DFT results

| Compound | Symmetry | Case | Theory | Result |
|---|---|---|---|---|
| ordered Hg0.75Cd0.25Te | P-43m | temperature: 300 | Boltzmann equation in the hybrid HSE06 | average fractional linewidth Γ/ω at T = 300 K from the HSE06 phonon BTE 6.09 % |
| CrV3C | C2/m | - | r2SCAN | max. atomic moment 1.00 Bohr magnetons; magnetic polarization J 0.00 T; modulus of the electron spin polarization P(EF) 0.00 %; energy of the lowest non-ferromagnetic order relative to the ferromagnetic state -11 meV per magnetic atom |
| Sn6SiO8 | P63mc | (21-30) face | r2SCAN | surface energy 0.3 J/m^2 |
| V2MnAg2RaO8 | P-3 | - | r2SCAN+U | shear modulus of elasticity 32 GPa; modulus of elasticity 85 GPa |